Computed values

Ba2InGaBi2 (space group Pm) by DFT-r2SCAN (remark: doubtful) => directional harmonic mean hole mass ⟨1/m_h*⟩⁻¹ 0.301 m0
B₄C₄LiNa₃ (space group P6̄m2) by LAK => directional harmonic mean hole mass ⟨1/m_h*⟩⁻¹ 0.353 m0
Pb₈SSe₅Te₂ (space group F222) by EV93 (remark: doubtful) => directional harmonic mean hole mass ⟨1/m_h*⟩⁻¹ 0.135 m0
Ag₂AlBSe₄ (space group I4̄) by DFT-PBEsol (remark: doubtful) => directional harmonic mean hole mass ⟨1/m_h*⟩⁻¹ 0.704 m0